The (100) surface of In2AlAs2Sb [I-4m2] (8.6 Å film) was studied in r2SCAN+SOC, where its CBM depth below vacuum equals 3.89 eV.
The (100) surface of K2HOBr [P21/m] (19.0 Å film) was studied in DFT-PBEsol, where its CBM depth below vacuum equals 1.06 eV.
CrH6K3 (110) [Fm-3m] (5.9 Å film) was studied in r2SCAN+rVV10, where its CBM depth below vacuum equals 1.11 eV.
silver gallium sulfide (010) [Pna21] (4.0 Å film) was studied in GAM, where its CBM depth below vacuum equals 3.59 eV.
Within DFT-r2SCAN, the (11-20) surface of Ta2RuNiSi2 [R3m] (10.2 Å film) is found to have a CBM depth below vacuum of 4.33 eV.
Within r2SCAN+D3(BJ), a sheet of SnWMoS6 [Cm] (2 layers) is found to have a CBM depth below vacuum of 5.14 eV.
Within mTASK, PoSn (110) [F-43m] (12.7 Å film) is found to have a CBM depth below vacuum of 3.76 eV.
BaCu2Te2 (010) [Pnma] (8.8 Å film) was studied in DFT-r2SCAN, where its CBM depth below vacuum equals 2.54 eV.
AuRbSe3U (110) [Cmcm] (7.9 Å film) was studied in DFT-r2SCAN, where its CBM depth below vacuum equals 3.99 eV.
Within HISS, As substituting for C in a sheet of CoC4N2H4Cl2 (1 in 8) (remark: doubtful: the run may have ended in a false, metastable or unconverged electronic or spin state) is found to have a CBM depth below vacuum of 3.82 eV.
A substitutional zinc impurity at the aluminum site in a sheet of aluminum chloride (1 in 8) was studied in HISS, where its CBM depth below vacuum equals 8.67 eV.
Within DFT-HSE06, Al2As5B2In (010) [Cm] (5.6 Å film) is found to have a CBM depth below vacuum of 4.78 eV.
Within DFT-r2SCAN, O4SnZr (100) [I-4m2] (9.9 Å film) is found to have a CBM depth below vacuum of 3.75 eV.
Within TASK, RhSbTh (110) [F-43m] (4.7 Å film) is found to have a CBM depth below vacuum of 2.11 eV.
Within WC, the (100) surface of NaLiTe [P4/nmm] (11.2 Å film) is found to have a CBM depth below vacuum of 2.74 eV.
ordered InAs0.5Sb0.5 (110) [I-42d] (11.2 Å film) was studied in DFT (LDA), where its CBM depth below vacuum equals 4.40 eV.
Within DFT-PBEsol, AlCNSi (11-20) [P3m1] (6.2 Å film) is found to have a CBM depth below vacuum of 3.17 eV.
The (001) surface of BaZnSe2 [Pnma] (7.6 Å film) was studied in DFT-PBEsol, where its CBM depth below vacuum equals 3.10 eV.
Cs2S3TeY2 (11-20) [P3m1] (6.2 Å film) was studied in DFT-HSE06, where its CBM depth below vacuum equals 1.72 eV.
Within DFT-r2SCAN, GaO3Si (11-20) [P-31m] (9.4 Å film) is found to have a CBM depth below vacuum of 3.78 eV.
post-perovskite magnesium metagermanate (110) [Cmcm] (8.1 Å film) was studied in DFT-HSE06, where its CBM depth below vacuum equals 3.34 eV.
Within rev-vdW-DF2, BaSe3Si (001) [C2/m] (21.3 Å film) is found to have a CBM depth below vacuum of 2.88 eV.
Ca2N5W2 (110) [C2/m] (14.0 Å film) was studied in DFT-PBEsol, where its CBM depth below vacuum equals 1.87 eV.
Within HSE12, AgCl5Na4 (11-20) [R-3m] (5.9 Å film) is found to have a CBM depth below vacuum of 1.84 eV.